Computed values

At the HSE06 level, the Al–P complex (AlSi–PSi) in Si2N2O [Cmc21] (charge -1, spin 1/2, about C1 symmetry, nucleus: N with 2 Si at 1.69 to 1.70 Å and 1 P at 1.89 Å, 1.89 Å from the atom with the most spin) (remark: this charge is never the stable one) shows an atomic p spin population ρ_p (PAW sphere) of 0.131 electrons.
According to TASK on r2SCAN geometries, Zn2SnO4 (P4122) with a 6.25% W fraction on the Sn sublattice (7.7×10²⁰ cm⁻³) (periodic array of neutral dopants, at the undoped r2SCAN lattice, no spin-orbit coupling) (remark: not checked against measurements; dopant states pin the Fermi level, so the carrier count is an estimate) has an impurity scattering potential for electrons (rms matrix element times cell volume) at q = 0.63 Å⁻¹ and 1.11 eV from the conduction band edge of 73 eV Å³.
At the harmonic transition-state theory on RPBE//rev-vdW-DF2 level, SiHF2(ads) → SiHF(ads) + F(ads) on clean Si-terminated ZrSi2(021), axes c < a < b shows a log10 of the forward rate constant in s⁻¹ at 200 °C of 0.6, a log10 of the forward rate constant in s⁻¹ at 300 °C of 2.6, a log10 of the forward rate constant in s⁻¹ at 400 °C of 4.1 and a log10 k_b (s⁻¹ per site, unit coverages) at 300 °C of 2.3.
At the r2SCAN+rVV10 on rev-vdW-DF2 geometries level, an ordered monolayer of the phosphonic acid C12H27O3P (R-PO(OH)2 → RPO3H* + H*, R = dodecyl, H* on a surface anion) on bare α-Al2O3(1-102) (2.74 molecules per nm², 2 per cell) (remark: this kind of calculation missed its lab check; such changes were mostly too negative; protons moved, so the layer isn't quite the equation's product) shows a work function shift ΔΦ on coating (vacuum-level step, excluding band bending) of -0.16 eV.